Crystal, Case, Functional, Remark, Result
O2 interstitial in melt-quenched amorphous InGaZnO4 (quench rate: 270 K/ps), "vs. gas-phase O2, Fermi level set to the CB edge, site by a void, relaxed structure for q = 0: triplet O2, zero metal coordination on each O", HSE06 (relaxed in HSE06), "a learned potential made the glass; not checked against measurements, and a related check on crystals missed; without dispersion; one site in one model", formation energy (charge 0) 0.15 eV; formation energy (charge -1) -0.14 eV; formation energy (charge -2) -0.39 eV
low quartz (SiO2), "S(O)-C(Si), charge +1, C1 symmetry, local vibrational mode: the highest of 2, mainly a stretch of O-C", DFT (r2SCAN), "its lab check passed, but had no case like this", harmonic wavenumber 1506 cm-1; harmonic wavenumber (¹³C in place of ¹²C at the defect's C) 1468 cm-1; harmonic wavenumber (¹⁸O in place of ¹⁶O at an O 1.28 Å from the defect's C) 1489 cm-1